Computed values

At the r2SCAN level, PdAu$_2$Bi (space group #123) shows an unscreened Drude plasma energy of 6.17 eV, a lowest principal unscreened plasma frequency of 5.69 eV, a first (lowest) plasmon energy of 11.72 eV, a plasmonic figure of merit −ε′/ε″ at 633 nm of 0.29, a solar absorptance α$_s$ (opaque) of 35 % and a VLT (10 nm film) of 21 %.

At the r2SCAN level, La$_2$Rh$_4$P$_3$ (space group #119) shows a real permittivity ε′ at 633 nm of 5.5 and an ε$_2$ at 633 nm of 16.

According to r2SCAN, LaYNi$_2$Ge$_2$ (space group #164) has an absorption cross section per particle volume (C$_{abs}$/V) for a small sphere immersed in water, 400 to 700 nm of 27 μm²/μm³ and an absorption cross section per particle volume (C$_{abs}$/V) for a small sphere immersed in water, 700 to 1350 nm of 5.6 μm²/μm³.

At the r2SCAN level, Ti$_5$RhPd$_4$ (space group #123) shows a PDOS(E$_F$) of titanium 3d orbitals per eV per atom of Ti of 1.24, a PDOS(E$_F$) of rhodium 4d orbitals per eV per atom of Rh of 0.32 and a PDOS(E$_F$) of palladium 4d orbitals per eV per atom of Pd of 0.26.

At the r2SCAN level, Ti$_2$MnAl (space group #123) shows a C$_{11}$ of 277 GPa, a C$_{12}$ of 85.2 GPa, a C$_{13}$ of 114 GPa, a C$_{33}$ of 205 GPa, a C$_{44}$ of 87.2 GPa and a C$_{66}$ of 102 GPa.

According to r2SCAN, La$_2$RhSi$_2$ (space group #12) has an enthalpy of formation of -0.92 eV atom⁻¹.

According to r2SCAN, Nb$_2$Ni$_3$Ru$_3$ (space group #47) has an average net Bader charge per Nb atom of 1.32 e, an average net Bader charge per Ni atom of -0.33 e and an average net Bader charge per Ru atom of -0.54 e.

According to r2SCAN, KBa2Os3O12 (space group R-3m) has a V$_{zz}$ at the K nucleus of 0.36 ×10²¹ V/m², an EFG asymmetry parameter η at the K site of 0.00, a magnitude of C$_Q$(K) of 0.522 MHz, a highest K NQR frequency of 0.261 MHz, a V$_{zz}$ at the Ba nucleus of -5.67 ×10²¹ V/m² and an EFG asymmetry parameter η at the Ba site of 0.00.